the O2 Si1(010) surface (Pna2₁) (10.7 Å slab) was studied in MACE-MPA-0 (machine-learned potential), where its surface energy γ equals 1.88 J m-2. Experimentally, O2 Si1 (amorphous) has a mean surface energy of 0.27 J/m² (surface enthalpy).

The (010) surface of PtNiGe (Pmmn) (11.0 Å film) was studied in PET-MAD-S 1.6 (machine-learned potential), where its surface energy γ equals 1.71 J m-2.

the T′-La₂CuO₄(100) surface (4.0 Å slab) was studied in GGA-PBE, where its surface energy γ equals 0.88 J m-2.

Within PET-OMat-S (machine-learned potential), the (100) surface of Pt2Si (I4/mmm) (9.9 Å film) is found to have a surface energy γ of 1.45 J m-2.

A (11-20) slab of TaP (tantalum phosphide) (P-6m2) (9.9 Å slab) was studied in GGA-PBEsol, where its surface energy γ equals 2.87 J m-2.

Within GGA-PBE, the (110) surface of HfZrZn2 (P4mm) (8.7 Å film) is found to have a surface energy γ of 1.45 J m-2.

Within GGA-PBEsol, a (001) slab of YIn₂N₃ (yttrium indium nitride) (Immm) (10.0 Å slab) (remark: doubtful: it includes the strain energy of another functional's geometry) is found to have a surface energy γ of 2.15 J m-2.

A (100) slab of Hf₂Pd intermetallic (I4/mmm) (4.9 Å slab) was studied in BLYP (remark: doubtful: it includes the strain energy of another functional's geometry), where its surface energy γ equals 1.69 J m-2.